Computed values

Calculations on the isolated neutral Si–Ir diatomic system (lowest electronic state found, relative to the separate atoms) with scalar-relativistic r2SCAN (remark: not checked against measurements) yield a pair interaction energy at an interatomic distance of 0.25 Å of 10037.5 eV, a pair interaction energy at an interatomic distance of 0.3 Å of 6411.1 eV, a pair interaction energy at an interatomic distance of 0.35 Å of 4303.8 eV, a pair interaction energy at an interatomic distance of 0.4 Å of 2995.3 eV, a pair interaction energy at an interatomic distance of 0.45 Å of 2127.1 eV and a pair interaction energy at an interatomic distance of 0.5 Å of 1534.8 eV.

With ωB97M-V//ωB97X-D3(BJ), we obtain for the gas-phase dissociation GeMe3(OiPr) → GeMe2(OiPr) + CH3 (remark: not checked against measurements) a bond dissociation energy at 0 K of 3.41 eV.